DFT results

According to rev-vdW-DF2, CHNH2(ads) → CNH2(ads) + H(ads) on the Mo(321) surface (remark: this method missed its lab check) has a forward barrier Ea,fwd, referenced to the adsorbed reactant of 0.36 eV. According to rev-vdW-DF2, the reaction HCN* → CN* + H* on Al-terminated RuAl(100) (remark: this method missed its lab check; the saddle has no imaginary mode on a rigid slab) has a forward barrier Ea,fwd, referenced to the adsorbed reactant of 1.05 eV and an energy of the activated complex relative to the reactant in the gas phase of -0.49 eV. At the r2SCAN+rVV10//rev-vdW-DF2 level, the reaction SiN(C(CH3)(NCH3))(CH3)* → Me-amd* + Si* on Si-terminated IrSi(011) (axes b < a < c) (Me-amd: N,N'-dimethylacetamidinate) (remark: the same calculation in rev-vdW-DF2 missed its lab check) shows a forward barrier Ea,fwd, referenced to the adsorbed reactant of 1.13 eV. At the RPBE//rev-vdW-DF2 level, the surface reaction pentane-2,4-dionate(a) → CH3C(O)CHC(CH2)O(a) + H(a) over Ni/Si-terminated NiSi(111) (acac: acetylacetonate) shows a forward barrier Ea,fwd, referenced to the adsorbed reactant of 0.84 eV. According to r2SCAN+rVV10//rev-vdW-DF2, the reaction MoOBr* → MoO* + Br* on Mo/N-terminated β-Mo2N(001) (remark: the same calculation in rev-vdW-DF2 missed its lab check; the saddle has no imaginary mode on a rigid slab) has a forward barrier Ea,fwd, referenced to the adsorbed reactant of 0.83 eV. At the rev-vdW-DF2 level, decomposition of adsorbed CHC(O)O to adsorbed CO2 and adsorbed CH on the Rh(111) surface (remark: this method missed its lab check) shows a forward barrier Ea,fwd, referenced to the adsorbed reactant of 0.37 eV. According to r2SCAN+rVV10//rev-vdW-DF2, the reaction CCCHCO* → CHCC* + CO* on Co(0001) (remark: the same calculation in rev-vdW-DF2 missed its lab check; its magnetic state may differ from rev-vdW-DF2's) has a forward barrier Ea,fwd, referenced to the adsorbed reactant of 0.49 eV. At the optB88-vdW//rev-vdW-DF2 level, B–O bond scission of BO* to B* + O* over the Al/Rh termination of RhAl(110) (remark: the same calculation in rev-vdW-DF2 missed its lab check) shows a forward barrier Ea,fwd, referenced to the adsorbed reactant of 1.82 eV. According to RPBE//rev-vdW-DF2, SiF4* → SiF3* + F* on the Si-terminated TaSi2(10-12) surface has a forward barrier Ea,fwd, referenced to the adsorbed reactant of 0.98 eV and an energy of the activated complex relative to the reactant in the gas phase of 1.06 eV. At the optB88-vdW//rev-vdW-DF2 level, the reaction CH3CH(CH3)OH* → CH3CH(CH3)O* + H* on Ir(111) precovered with 11.6 F per nm² (1.03 nm² cell) (remark: the same calculation in rev-vdW-DF2 missed its lab check on clean surfaces' barriers) shows a forward barrier Ea,fwd, referenced to the adsorbed reactant of 1.48 eV and a change in transition-state energy from the clean surface, with both energies relative to the gas of -0.77 eV. According to rev-vdW-DF2, the elementary step CH3CHC* → CH2CHC* + H* on Si-terminated MoSi2(10-11) (hexagonal phase) (remark: this method missed its lab check; the surface itself rearranges) has a forward barrier Ea,fwd, referenced to the adsorbed reactant of 1.49 eV. According to RPBE//rev-vdW-DF2, the reaction Ta(N(CH3)2)2(NH)* → Ta(HN(CH3)2)(N(CH3)2)N* on N-terminated ε-TaN(10-11) has a forward barrier Ea,fwd, referenced to the adsorbed reactant of 1.53 eV. At the r2SCAN+rVV10//rev-vdW-DF2 level, CH3CH2OH* → CH3CHOH* + H* on ethylbenzene-precovered Ru(0001) (1.3 molecules/nm²) (1.59 nm² cell, PhEt: ethylbenzene) (remark: the same calculation in rev-vdW-DF2 missed its lab check on clean surfaces' barriers) shows a forward barrier Ea,fwd, referenced to the adsorbed reactant of 0.77 eV and a reverse reaction barrier with respect to separately adsorbed products of 0.98 eV. According to optB88-vdW//rev-vdW-DF2, the reaction W((CH3)3CN)(N(CH3)2)2* → W(N(CH3)2)2* + (CH3)3CN* on W(110) (remark: the same calculation in rev-vdW-DF2 missed its lab check) has a forward barrier Ea,fwd, referenced to the adsorbed reactant of 1.00 eV. According to rev-vdW-DF2, the reaction C2* → 2 C* on Ni-terminated δ-Ni2Si(100) (axes b < a < c) (remark: this method missed its lab check; the surface itself rearranges) has a forward barrier Ea,fwd, referenced to the adsorbed reactant of 2.22 eV. At the r2SCAN+rVV10//rev-vdW-DF2 level, breakdown of B2 already adsorbed on mixed aluminum/nickel-terminated NiAl(110) into 2 adsorbed boron atoms (remark: the same calculation in rev-vdW-DF2 missed its lab check; the surface itself rearranges; the saddle has no imaginary mode on a rigid slab) shows a forward barrier Ea,fwd, referenced to the adsorbed reactant of 1.17 eV. According to optB88-vdW//rev-vdW-DF2, the reaction HMe-amd* → Me-amd* + H* on Si-terminated CoSi2(111) (HMe-amd: N,N'-dimethylacetamidine, Me-amd: N,N'-dimethylacetamidinate) (remark: the same calculation in rev-vdW-DF2 missed its lab check) has a forward barrier Ea,fwd, referenced to the adsorbed reactant of 0.91 eV and an energy of the activated complex relative to the reactant in the gas phase of -0.65 eV. According to optB88-vdW//rev-vdW-DF2, the reaction Al(C2H5)2(Cp)* → Al(C2H5)(Cp)* + C2H5* on Al/Sc-terminated Al3Sc(111) (remark: the same calculation in rev-vdW-DF2 missed its lab check) has a forward barrier Ea,fwd, referenced to the adsorbed reactant of 0.35 eV and an energy of the activated complex relative to the reactant in the gas phase of -1.18 eV. At the rev-vdW-DF2 level, the surface reaction cyclo[CH(SiI)CHCHCHCH]* → (C5H5)* + SiI* over the Si-terminated (10-12) plane of NbSi2 (remark: this method missed its lab check; the barrier may be too low, as DFT didn't follow the whole path) shows a forward barrier Ea,fwd, referenced to the adsorbed reactant of 0.52 eV. According to RPBE//rev-vdW-DF2, the surface reaction Hf(NH2)I2_ads → Hf(NH)I2_ads + H_ads on HfN(100), Hf/N termination (remark: the program warned about an electronic state; the barrier may be too low, as DFT didn't follow the whole path) has a forward barrier Ea,fwd, referenced to the adsorbed reactant of 0.67 eV. According to optB88-vdW//rev-vdW-DF2, the reaction cyclo[CH(SiH2)CHCHCHCH]* → cyclo[CH(SiH)CHCHCHCH]* + H* on Si-terminated C49-TiSi2(021) (axes a < c < b) (remark: the same calculation in rev-vdW-DF2 missed its lab check; the saddle has no imaginary mode on a rigid slab; the surface itself rearranges; the barrier may be too low, as DFT didn't follow the whole path) has a forward barrier Ea,fwd, referenced to the adsorbed reactant of 0.43 eV. At the r2SCAN+rVV10//rev-vdW-DF2 level, the reaction CH3* → CH2* + H* on Si-terminated MnP-type RhSi(011) (axes b < a < c) (remark: the same calculation in rev-vdW-DF2 missed its lab check) shows a forward barrier Ea,fwd, referenced to the adsorbed reactant of 1.33 eV. At the optB88-vdW//rev-vdW-DF2 level, the surface reaction CH2NCH_ads → CH2N_ads + CH_ads on tetragonal WSi2(112), Si termination (remark: the same calculation in rev-vdW-DF2 missed its lab check; the barrier may be too low, as DFT didn't follow the whole path) shows a forward barrier Ea,fwd, referenced to the adsorbed reactant of 1.47 eV. According to rev-vdW-DF2, Al(CH3CH(CH2)CH3)* dissociating to Al* + CH3CH(CH2)CH3* on CoAl(110) terminated by both Al and Co (remark: this method missed its lab check) has a forward barrier Ea,fwd, referenced to the adsorbed reactant of 1.30 eV. According to optB88-vdW//rev-vdW-DF2, the reaction chd* → cyclo[CH2CHCHCHCHCH]* + H* on Si-terminated TiSi(210) (axes b < c < a) (chd: 1,3-cyclohexadiene) (remark: the same calculation in rev-vdW-DF2 missed its lab check) has a forward barrier Ea,fwd, referenced to the adsorbed reactant of 0.64 eV and an energy of the activated complex relative to the reactant in the gas phase of -0.54 eV. At the optB88-vdW//rev-vdW-DF2 level, the reaction Al(EtCp)Cl2* → Al(EtCp)Cl* + Cl* on Al/Ir-terminated IrAl(110) (remark: the same calculation in rev-vdW-DF2 missed its lab check) shows a forward barrier Ea,fwd, referenced to the adsorbed reactant of 0.45 eV and an energy of the activated complex relative to the reactant in the gas phase of -2.51 eV. At the RPBE//rev-vdW-DF2 level, the reaction Ni(iPr-amd)2* → Ni(CH3CH(CH3)NC(CH2)NCH(CH3)CH3)(iPr-amd)* + H* on Si-terminated NiSi2(111) (iPr-amd: N,N'-diisopropylacetamidinate) shows a forward barrier Ea,fwd, referenced to the adsorbed reactant of 2.11 eV and an energy of the activated complex relative to the reactant in the gas phase of 2.01 eV.